Calculated properties

Compound, System, Functional, Remark, Result
gas-phase dissociation CF3OCF=CF2⁻ → CF2OCFCF2 + F⁻, parent molecule: perfluoro(methyl vinyl ether), ωB97M-V//ωB97X-D3(BJ), not checked against measurements, dissociation energy at 0 K 2.47 eV
gas-phase dissociative ionization e⁻ + Te(OH)(OEt) → Te(OEt) + OH⁺ + 2 e⁻, -, r2SCAN-D4//ωB97X-D3(BJ), not checked against measurements, thermochemical threshold energy at 0 K 15.76 eV